First-principles data

PBE+U run on pyroxene NaVGe2O6 finished: largest atomic spin magnetic moment = 1.900 Bohr magnetons
MACE-MPA-0 (machine-learned potential) run on O8 Si2 Ti1 Zr1 (space group #150), P321 ordering, 100% unlike pairs finished: total energy with respect to the P3-ordered phase = -0.350 meV atom⁻¹